Simulation summary

Compound  System  Theory  Remark  Result
rutile TiO2 with 1 Al for Ti and 1 F for O in 8 formula units  lowest arrangement found, (101) film clamped to the lattice of SnO2, space group P1  r2SCAN+rVV10  not checked against measurements; for one orientation of the dopants  CN_eff(Ti) 5.2; largest titanium shift from the ideal position 0.31 Å; largest oxygen shift from the ideal position 0.08 Å; largest fluorine shift from the ideal position 0.15 Å
polar orthorhombic ZrO2 (space group 29) with a cation-site Ti fraction of 6.25%  (001) film, -3% biaxial strain, one Zr30Ti2O64 SQS  r2SCAN+rVV10  -  CN_eff(Ti) 6.3; mean Ti bond length 2.014 Å; CN_eff(Zr) 6.8; mean Zr bond length 2.121 Å; CN_eff(O) 3.4; mean O bond length 2.109 Å
anatase cell of 8 TiO2 units in which scandium replaces 4 of the titanium atoms and 2 oxygen atoms are missing  lowest-energy arrangement identified, zero stress, space group C2/m  r2SCAN+rVV10  not checked against measurements; the anatase cell is partly reconstructed  CN_eff(Ti) 4.2; largest titanium shift from the ideal position 0.24 Å; largest oxygen shift from the ideal position 1.23 Å
SrTiO3 perovskite  (001) film clamped to the lattice of SrIrO3, space group Ima2  r2SCAN+rVV10  not checked against measurements  CN_eff(Ti) 5.8; largest titanium shift from the ideal position 0.11 Å; largest oxygen shift from the ideal position 0.15 Å
rutile TiO2 supercell (8 formula units) containing 1 oxygen vacancy and 1 Mg substituting for Ti  (101) film strained to lattice-match RuO2, minimum-energy configuration among those sampled, P1 space group  r2SCAN+rVV10  not checked against measurements; for one orientation of the dopants  CN_eff(Ti) 5.5; largest titanium shift from the ideal position 0.39 Å; largest oxygen shift from the ideal position 0.19 Å
SrTiO3 perovskite  epitaxial (111) film fully strained on SrVO3, P-1 phase  r2SCAN+rVV10  not checked against measurements  CN_eff(Ti) 6; largest titanium shift from the ideal position 0.00 Å; largest oxygen shift from the ideal position 0.18 Å
rutile TiO2 with 2 Al for Ti and 1 O vacancy in 8 formula units  lowest arrangement found, (100) film at -2% biaxial strain, space group P1  r2SCAN+rVV10  not checked against measurements  CN_eff(Ti) 5.4; largest titanium shift from the ideal position 0.44 Å; largest oxygen shift from the ideal position 0.29 Å
titanium-doped o-HfO2 (Pbcn), dopant content 6.25% of cation sites  coherent with the (111) plane of the polar phase at +3% biaxial strain, in its own most stable orientation, one SQS supercell (Hf30Ti2O64)  r2SCAN+rVV10  -  CN_eff(Ti) 5.6; mean Ti bond length 1.966 Å; CN_eff(Hf) 5.8; mean Hf bond length 2.085 Å; CN_eff(O) 2.9; mean O bond length 2.075 Å
polar orthorhombic Hf0.5Zr0.5O2 (space group 29) with a cation-site Ti fraction of 6.25%  coherent with the (001) plane of the polar phase at -1% biaxial strain, in its own most stable orientation, one SQS supercell (Hf15Zr15Ti2O64)  r2SCAN+rVV10  -  CN_eff(Ti) 6.2; mean Ti bond length 2.022 Å; CN_eff(Hf) 6.8; mean Hf bond length 2.123 Å; CN_eff(Zr) 6.8; mean Zr bond length 2.135 Å
tetragonal polymorph of HfO2 (P42/nmc) with titanium replacing 12.5% of the host cations  coherent with the (001) plane of the polar phase at 0% biaxial strain, in its own most stable orientation, one SQS supercell (Hf28Ti4O64)  r2SCAN+rVV10  the tetragonal cell is distorted, and is tetragonal only on average  CN_eff(Ti) 4.7; mean Ti bond length 1.907 Å; CN_eff(Hf) 6.5; mean Hf bond length 2.118 Å; CN_eff(O) 3.1; mean O bond length 2.087 Å
rutile TiO2 supercell (12 formula units) containing 1 oxygen vacancy and 2 Bi substituting for Ti  unstressed, most stable arrangement identified, Pm space group  r2SCAN+rVV10  not checked against measurements; the rutile cell is partly reconstructed; the rutile cell can't hold a distortion that may lower it; its symmetry isn't settled  CN_eff(Ti) 5.1; largest titanium shift from the ideal position 1.12 Å; largest oxygen shift from the ideal position 0.64 Å
defective SrTiO3 (perovskite, 8 f.u. cell, 1 Sr vacancy + 1 O vacancy)  lowest-energy configuration found, relaxed to zero stress, space group Cm  r2SCAN+rVV10  not checked against measurements  CN_eff(Ti) 5.5; largest titanium shift from the ideal position 0.15 Å; largest oxygen shift from the ideal position 0.27 Å
Ruddlesden–Popper (RP) compound Sr3Ti2O7  (001) film clamped to the lattice of SrVO3, space group Ccce  r2SCAN+rVV10  not checked against measurements  CN_eff(Ti) 5.9; largest titanium shift from the ideal position 0.03 Å; largest oxygen shift from the ideal position 0.09 Å
perovskite-phase SrTiO3 with 1 yttrium and 1 niobium co-substituted for titanium in every 8 formula units  lowest in energy of the arrangements tried, cell shape and volume relaxed, space group P1  r2SCAN+rVV10  not checked against measurements  CN_eff(Ti) 5.4; largest titanium shift from the ideal position 0.19 Å; mean niobium–ligand distance 1.962 Å; shortest Nb bond length 1.907 Å; CN_eff(Nb) 5.5; largest niobium shift from the ideal position 0.13 Å
perovskite-type SrTiO3 in which aluminum replaces 1 of the titanium atoms and fluorine replaces 1 of the oxygen atoms in 8 formula units  lowest in energy of the arrangements tried, cell shape and volume relaxed, space group P1  r2SCAN+rVV10  not checked against measurements; its symmetry isn't settled  CN_eff(Ti) 5.9; largest titanium shift from the ideal position 0.18 Å; mean aluminum–ligand distance 1.907 Å; shortest Al bond length 1.868 Å; CN_eff(Al) 6; largest aluminum shift from the ideal position 0.05 Å
perovskite SrTiO3 with 1 substitutional W_Ti and 1 V_Sr in 8 formula units  lowest arrangement found, stress-free, space group R3  r2SCAN+rVV10  not checked against measurements  CN_eff(Ti) 5.7; largest titanium shift from the ideal position 0.15 Å; mean tungsten–ligand distance 1.907 Å; shortest W bond length 1.890 Å; CN_eff(W) 6; largest tungsten shift from the ideal position 0.02 Å